First-principles data

- tetragonal Ag₂GaBSe₄ (space group No. 82), temperature: 300, carriers: electrons, doping: 19: r2SCAN longitudinal modulus, as AMSET was given it 86 GPa
- triclinic NbSb₃O₈ (space group No. 1): HSE06 formation energy -1.74 eV/atom
- tetragonal GeSiSe₄ (110) (space group No. 82): r2SCAN surface energy 0.40 J/m2
- tetragonal Cu₂GaBSe₄ (space group No. 82), neutral V_Ga defect, Ga-rich limit: r2SCAN+rVV10 formation energy 2.27 eV
- cubic Zr₃NbO (100) (space group No. 221): r2SCAN surface energy 1.73 J/m2
- CaCu3Ti4O12 (space group Im-3), neutral O vacancy, O-rich: r2SCAN formation energy 3.69 eV
- Sn2Te3 (space group R-3m): rev-vdW-DF2 magnetic moment 0.00 μB/atom
- orthorhombic MoGa₂ (001) (space group No. 70): the study of adsorption in HSE06+D4 (starting from r2SCAN's structures) adsorption energy of H by HSE06+D4 -0.39 eV, adsorption energy of S by HSE06+D4 -1.78 eV, adsorption energy of H less that of S by HSE06+D4 1.39 eV
- AsTeS5 (space group P1): HSE06 computed band gap 2.30 eV
- tetragonal AgZn₂InO₄ (space group No. 121): HSE06 computed band gap 1.17 eV
- cryolite-type Na₃CuF₆ (11-3): r2SCAN+U+rVV10 surface energy 0.72 J/m2
- cubic Cs₁₆SF₁₅ (110) (space group No. 225): r2SCAN surface energy 0.13 J/m2
- Y15MoO18(O2)7 (space group Cm), (20-1) surface: r2SCAN surface energy 0.82 J/m2
- triclinic Ba₂Zn₂B₆O₁₃ (space group No. 2): r2SCAN+rVV10 bulk modulus 71 GPa
- CdGa2SnAs4 (space group I-42m): evGW0 computed band gap 0.63 eV
- orthorhombic TaRhSi (space group No. 62): r2SCAN magnetic moment 0.00 μB/atom